- diphosphorus trisulfide (P2S3) in No. 12: PBE+D3(BJ) mean distance from S to its 3 nearest neighbours 2.349 Å
- Bi2SeS2 in No. 6: PBE+D3(BJ) mean distance from S to its 3 nearest neighbours 2.801 Å, mean distance from Se to its 3 nearest neighbours 2.934 Å
- Hf3ZrTeS4Se3 in No. 8: r2SCAN+D3(BJ) mean distance from S to its 3 nearest neighbours 2.553 Å, mean distance from Te to its 3 nearest neighbours 2.887 Å
- In6Se3Te2S in No. 8: PBE+D3(BJ) mean distance from S to its 3 nearest neighbours 2.538 Å, mean distance from Te to its 3 nearest neighbours 2.831 Å